Computed values

Compound	System	Method	Remark	Result
the aqueous cleavage of the Si-N bond of Si(NHSiH3)F2-NHSiH3 (a cluster model of silicon nitride) by HF2⁻	3 further explicit waters, etchant at 1 mol/L, associative path	ωB97M-V/SMD//B3LYP-D4	this method missed its lab check	TS3 electronic energy referenced to the free reactants (Si-O bond-forming step) -56.5 kJ mol⁻¹; E_rel of intermediate 4 (adduct, electronic energy, zero at isolated reactants) -80.9 kJ mol⁻¹; electronic energy of the fourth transition state relative to the separated reactants (Si-N breaks and H transfer) -62.6 kJ/mol
the aqueous cleavage of the Si-Ge bond of SiH2F-GeH3 (a cluster model of SiGe) by F⁻	3 further explicit waters, etchant at 1 mol/L, associative path	ωB97M-V/SMD//B3LYP-D4	this method missed its lab check; no saddle was found, so a constrained structure stands in for it	TS3 electronic energy referenced to the free reactants (Si-O bond-forming step) -25.3 kJ mol⁻¹